Computed values

Mo2SiAs (P-6m2) by r2SCAN, with independent particles → film's extinction coefficient k at 193 nm 2.46, film's refractive index n at 193 nm 2.61, thickness for an optical density of 3 at 193 nm 41 nm
Mg2Al3O6 (I-43m), gap: G0W0 by the Bethe-Salpeter equation (on r2SCAN's bands) → binding energy of the lowest singlet exciton by the Bethe-Salpeter equation 0.739 eV, separation of the first bright exciton from the lowest singlet 0.000 meV, separation of the lowest singlet from the first that isn't dark 0.000 meV, total oscillator strength of the first bright exciton 6.81 per nm³, best-polarised oscillator strength of the first bright exciton 6.8 per nm³, height of the lowest singlet exciton above the lowest triplet 1219.9 meV